Simulation summary

Crystal & Symmetry & experiment & Theory & Result \\
\hline
calcium magnesium silicide (CaMgSi) & Pnma & - & r²SCAN & theoretical density 2.24 g cm⁻³; signed distance to the hull of all other phases (positive above) -80 meV atom⁻¹; cohesive energy per atom 3.32 eV/atom \\
LuNi & Cmcm & - & r²SCAN & theoretical density 10.54 g cm⁻³; signed distance to the hull of all other phases (positive above) -44 meV atom⁻¹; cohesive energy per atom 4.94 eV/atom; Fermi-level density of states 0.63 per eV per atom \\
CaRh₂O₄ & Cmcm & - & PBEsol & theoretical density 6.81 g cm⁻³; signed distance to the hull of all other phases (positive above) 118 meV atom⁻¹ \\
BaNb₃O₆ & Immm & - & r²SCAN & theoretical density 6.44 g cm⁻³; signed distance to the hull of all other phases (positive above) 130 meV atom⁻¹; cohesive energy per atom 6.59 eV/atom; Fermi-level density of states 0.23 per eV per atom \\
Mn₅Al₈ & C2/m & - & r²SCAN & theoretical density 4.49 g cm⁻³; signed distance to the hull of all other phases (positive above) 21 meV atom⁻¹; cohesive energy per atom 3.72 eV/atom; Fermi-level density of states 0.46 per eV per atom \\
double perovskite Ba₂CoWO₆ & - & - & r2SCAN+U & theoretical density 7.59 g cm⁻³; signed distance to the hull of all other phases (positive above) -44 meV atom⁻¹ \\
Ti₂Si₃Se & Cmcm & - & r2SCAN+rVV10 & theoretical density 4.74 g cm⁻³; signed distance to the hull of all other phases (positive above) 2 meV atom⁻¹; cohesive energy per atom 5.27 eV/atom; Fermi-level density of states 0.20 per eV per atom \\
Rb2Te3 & Cmc21 & - & r2SCAN+rVV10 & theoretical density 4.54 g cm⁻³; signed distance to the hull of all other phases (positive above) -19 meV atom⁻¹; cohesive energy per atom 2.69 eV/atom \\
Ni₅Pt₄ & I4/mmm & - & r²SCAN & theoretical density 15.41 g cm⁻³; signed distance to the hull of all other phases (positive above) 24 meV atom⁻¹; cohesive energy per atom 5.21 eV/atom; Fermi-level density of states 1.22 per eV per atom \\
Zr₂TaGa & Fm3̄m & - & r²SCAN & theoretical density 9.18 g cm⁻³; signed distance to the hull of all other phases (positive above) 277 meV atom⁻¹; cohesive energy per atom 5.67 eV/atom; Fermi-level density of states 0.98 per eV per atom \\
CaBiAlTiO6 & R3 & - & r²SCAN & theoretical density 6.19 g cm⁻³; signed distance to the hull of all other phases (positive above) 34 meV atom⁻¹; cohesive energy per atom 5.82 eV/atom \\
Ag2BiO4 & P43 & - & r²SCAN & theoretical density 8.69 g cm⁻³; cohesive energy per atom 3.32 eV/atom \\
Sc₂GaTe & P2₁/m & - & r²SCAN & theoretical density 5.31 g cm⁻³; signed distance to the hull of all other phases (positive above) 13 meV atom⁻¹; cohesive energy per atom 4.30 eV/atom; Fermi-level density of states 0.54 per eV per atom \\
NaBTeO5 & Pna21 & - & r²SCAN & theoretical density 4.34 g cm⁻³; signed distance to the hull of all other phases (positive above) -3 meV atom⁻¹; cohesive energy per atom 4.72 eV/atom \\
KNaPtCuSn₂ & P2₁/c & - & r²SCAN & theoretical density 6.73 g cm⁻³; cohesive energy per atom 3.25 eV/atom; Fermi-level density of states 0.342 per eV per atom \\
orthorhombic yttrium indium oxide & - & - & r²SCAN & theoretical density 6.46 g cm⁻³; signed distance to the hull of all other phases (positive above) 44 meV atom⁻¹; cohesive energy per atom 5.81 eV/atom \\
DyPdSb & P6₃mc & - & r²SCAN & theoretical density 9.65 g cm⁻³; signed distance to the hull of all other phases (positive above) 63 meV atom⁻¹; Fermi-level density of states 0.07 per eV per atom \\
In₅Te & P3̄m1 & - & r2SCAN+rVV10 & theoretical density 6.86 g cm⁻³; cohesive energy per atom 2.72 eV/atom; Fermi-level density of states 0.42 per eV per atom \\
BaSi₂S₅ & I4̄2d & - & r²SCAN & theoretical density 2.90 g cm⁻³; signed distance to the hull of all other phases (positive above) -28 meV atom⁻¹; cohesive energy per atom 4.55 eV/atom \\
Pd₃As & Pnma & Pd3As (Fe3P type, I-4): density = 10.91 g/cm³ (X-ray density) & HSE06 & theoretical density 10.51 g cm⁻³; signed distance to the hull of all other phases (positive above) -34 meV atom⁻¹ \\
β-quartz silica & - & density = 2.53 g/cm³ (β-quartz, high-temperature phase), cohesive energy = 1859 kJ/mol (β-quartz, 873 K, enthalpy of atomisation from thermochemical data) & r²SCAN & theoretical density 2.44 g cm⁻³; signed distance to the hull of all other phases (positive above) 10 meV atom⁻¹; cohesive energy per atom 6.46 eV/atom \\
NaGdO₂ & R3̄m & - & r²SCAN & theoretical density 6.15 g cm⁻³; signed distance to the hull of all other phases (positive above) 21 meV atom⁻¹; cohesive energy per atom 5.63 eV/atom \\
AuVO₄ & P4/n & - & r²SCAN & theoretical density 5.48 g cm⁻³; signed distance to the hull of all other phases (positive above) 29 meV atom⁻¹; cohesive energy per atom 4.72 eV/atom \\
Sr₄CuO₂(O₂)₃ & Cc & - & r2SCAN+U+rVV10 & theoretical density 4.93 g cm⁻³; signed distance to the hull of all other phases (positive above) 37 meV atom⁻¹ \\
AlTe₂ & P6₃mc & - & r2SCAN+D4 & theoretical density 5.41 g cm⁻³; signed distance to the hull of all other phases (positive above) 168 meV atom⁻¹; Fermi-level density of states 0.52 per eV per atom \\
ordered CdSn₀.₅Ge₀.₅N₂ & I4̄ & - & r²SCAN & theoretical density 6.86 g cm⁻³; signed distance to the hull of all other phases (positive above) 75 meV atom⁻¹; cohesive energy per atom 3.54 eV/atom \\
Si₈BC₆N & P2₁/m & - & r²SCAN & theoretical density 3.15 g cm⁻³; signed distance to the hull of all other phases (positive above) 134 meV atom⁻¹; cohesive energy per atom 6.14 eV/atom \\
lithium zirconate (Li₂ZrO₃) & C2/m & Li2ZrO3 (C2/c): density = 4.15 g/cm³ & r²SCAN & theoretical density 4.12 g cm⁻³; signed distance to the hull of all other phases (positive above) 34 meV atom⁻¹; cohesive energy per atom 5.82 eV/atom \\
RaSi5PN9 & Pmn21 & - & r²SCAN & theoretical density 4.56 g cm⁻³; signed distance to the hull of all other phases (positive above) 47 meV atom⁻¹; cohesive energy per atom 5.65 eV/atom \\
NiPt3Al4 & R3 & - & r²SCAN & theoretical density 11.17 g cm⁻³; signed distance to the hull of all other phases (positive above) 12 meV atom⁻¹; cohesive energy per atom 5.50 eV/atom; Fermi-level density of states 0.17 per eV per atom \\
Ta₇PdSe & P4/nmm & - & rev-vdW-DF2 & theoretical density 14.98 g cm⁻³; signed distance to the hull of all other phases (positive above) 3 meV atom⁻¹; Fermi-level density of states 0.77 per eV per atom \\
InAsSe₃ & P2₁/m & - & r2SCAN+rVV10 & theoretical density 5.77 g cm⁻³; signed distance to the hull of all other phases (positive above) 0 meV atom⁻¹; cohesive energy per atom 3.17 eV/atom \\